oxygen interstitial impurity at the Σ75 asymmetric boundary in bcc tungsten ((3 -4 0)/(2 -11 10), 52.2° misorientation), rank 15 among 117 sites, lowest MLIP energy first, solute density 0.66 nm⁻²
functional: r2SCAN
remark: not checked against measurements
segregation energy E_seg, referenced to the lowest-energy site in bulk W (negative means segregation is favorable): -2.65 eV